{"formula": "pyrite-type tin(IV) oxide", "sg": "#205", "case": "uniaxial strain ε = +1% along [111]", "xc": "N12", "lowest optical phonon frequency at Γ (imaginary shown as negative) [1/cm]": 91.66}
{"formula": "Ba2SrCaS4", "sg": "P2/m", "case": "+2.25% uniaxial strain along [100]", "xc": "PET-OMAD-S (machine-learned potential)", "lowest optical phonon frequency at Γ (imaginary shown as negative) [1/cm]": 64.79}
{"formula": "SnZnS2", "sg": "P63mc", "xc": "r2SCAN+rVV10", "lowest optical phonon frequency at Γ (imaginary shown as negative) [1/cm]": 27.44}
{"formula": "MoPt2-type VPt₂", "case": "(001) in-plane biaxial strain of +1%", "xc": "DFT (PBEsol)", "lowest optical phonon frequency at Γ (imaginary shown as negative) [1/cm]": 107.2}
{"formula": "PCl₃ (phosphorus(III) chloride)", "sg": "#2", "xc": "DFT-LDA", "lowest optical phonon frequency at Γ (imaginary shown as negative) [1/cm]": 34.95}
{"formula": "PNO", "sg": "#145", "xc": "DFT (r2SCAN)", "lowest optical phonon frequency at Γ (imaginary shown as negative) [1/cm]": 168.8, "lattice thermal conductivity at 300 K, averaged over x, y and z [W/(m K)]": 17.21, "lattice contribution to the thermal conductivity normal to the c axis at 300 K [W/(m K)]": 12.95, "phonon thermal conductivity along the c-axis at 300 K [W/(m K)]": 25.73, "directionally averaged lattice thermal conductivity at 300 K without isotope scattering [W/(m K)]": 17.22}
{"formula": "YRhF6", "sg": "R-3", "xc": "SevenNet-0 (machine-learned potential)", "lowest optical phonon frequency at Γ (imaginary shown as negative) [1/cm]": 101.2}
{"formula": "NbMo₂C", "sg": "#63", "case": "lattice fixed to that of NbV₂C", "xc": "PET-MAD-S 1.6 (machine-learned potential)", "lowest optical phonon frequency at Γ (imaginary shown as negative) [1/cm]": 149.1}
{"formula": "MgCu₂VTe₄", "sg": "#121", "case": "lattice fixed to that of MgCu₂SnTe₄", "xc": "DFT (r2SCAN)", "lowest optical phonon frequency at Γ (imaginary shown as negative) [1/cm]": 58.29}
{"formula": "ordered In₀.₅Al₀.₅P", "sg": "#115", "case": "at 2 gigapascals", "xc": "GFN1-xTB (tight binding)", "lowest optical phonon frequency at Γ (imaginary shown as negative) [1/cm]": 48.81}
{"formula": "Sc4As3Te", "sg": "Cmmm", "xc": "DFT (r2SCAN)", "lowest optical phonon frequency at Γ (imaginary shown as negative) [1/cm]": 95.88}
{"formula": "Ag2ZnPbSe4", "sg": "I-4", "case": "on the lattice of Ag2ZnPbS4", "xc": "DFT (r2SCAN)", "lowest optical phonon frequency at Γ (imaginary shown as negative) [1/cm]": -40.24}
{"formula": "Ta3Mo2", "sg": "I4/mmm", "xc": "hybrid DFT (HSE06)", "lowest optical phonon frequency at Γ (imaginary shown as negative) [1/cm]": 38.31}
{"formula": "Li₂Bi₂O₂SSe", "sg": "#99", "xc": "rVV10", "lowest optical phonon frequency at Γ (imaginary shown as negative) [1/cm]": 41.65}
{"formula": "CdHg2Zn2Te5", "sg": "R3m", "xc": "DFT (PBEsol)", "lowest optical phonon frequency at Γ (imaginary shown as negative) [1/cm]": 18.25}
{"formula": "LiSrP", "sg": "P-6m2", "case": "+2.4% biaxial strain in the (11-20) plane, other dimensions held", "xc": "CHGNet 0.3.0 (machine-learned potential)", "lowest optical phonon frequency at Γ (imaginary shown as negative) [1/cm]": 70.95}
{"formula": "Pd6In3Tl2Ga", "sg": "Cmmm", "xc": "DFT (PBEsol)", "lowest optical phonon frequency at Γ (imaginary shown as negative) [1/cm]": 31.92}
{"formula": "hexagonal cadmium(II) telluride", "xc": "Stillinger-Weber (force field)", "lowest optical phonon frequency at Γ (imaginary shown as negative) [1/cm]": 47.66}
{"formula": "Al₄GaNAs₄", "sg": "#82", "xc": "DFT (r2SCAN)", "lowest optical phonon frequency at Γ (imaginary shown as negative) [1/cm]": 118.3}
{"formula": "La₂Rh₂Ag", "sg": "#10", "case": "(001) in-plane biaxial strain of -1.2%", "xc": "PET-MAD-S 1.6 (machine-learned potential)", "lowest optical phonon frequency at Γ (imaginary shown as negative) [1/cm]": 55.19}
{"formula": "Au₃Rh", "sg": "#221", "xc": "hybrid DFT (HSE06)", "lowest optical phonon frequency at Γ (imaginary shown as negative) [1/cm]": 97.32}
{"formula": "ordered MgS₀.₅Te₀.₅", "sg": "#122", "case": "at 2 gigapascals", "xc": "DFT (PBEsol)", "lowest optical phonon frequency at Γ (imaginary shown as negative) [1/cm]": 57.15, "lattice thermal conductivity at 300 K, averaged over x, y and z [W/(m K)]": 4.931, "lattice contribution to the thermal conductivity normal to the c axis at 300 K [W/(m K)]": 5.017, "phonon thermal conductivity along the c-axis at 300 K [W/(m K)]": 4.760, "directionally averaged lattice thermal conductivity at 300 K without isotope scattering [W/(m K)]": 5.059}
{"formula": "Hf₂MoN₃", "sg": "#71", "xc": "hybrid DFT (HSE06)", "lowest optical phonon frequency at Γ (imaginary shown as negative) [1/cm]": -127.8}
{"formula": "Pd₂B", "sg": "#58", "case": "uniaxial strain ε = +1% along [001]", "xc": "hybrid DFT (HSE06)", "lowest optical phonon frequency at Γ (imaginary shown as negative) [1/cm]": 96.40}